Computed values

DFT (r2SCAN) predicts that cubic gallium antimonide (F-43m, cubic) ((111)[11-2] shear test under a steady hydrostatic tensile preload of 2 GPa, otherwise free to deform, stress and strain zeroed after preloading) has a lowest phonon frequency (over a small supercell's wavevectors without the translations, negative if imaginary, at 24.5% shear strain) of 1.39 THz.